First-principles data

The reaction Hf(NMe2)4 → HfC8H24N4(H)* (in which the surface's O-H bond parts, with what it took from the surface in brackets; Hf(NMe2)4 = tetrakis(dimethylamido)hafnium) at a full inhibitor layer of imidazole (bound by imidazole + OH* → C3H3N2* + H2O; 3.3 per nm²), less one molecule per cell, on a-HfO₂ with an OH site density of 6.7 sites/nm² (lateral cell area 1.19 nm², under 10 Pa of gas) was studied in transition-state theory on HSE06-D3(BJ)//r2SCAN+rVV10 (remark: not checked against measurements; from a constrained structure, not a true saddle; one patch of a glass that a learned potential made; with estimated vibrations), where its decadic logarithm of the rate coefficient in s⁻¹ for reaction out of the adsorbed state at 250 °C equals 11.4.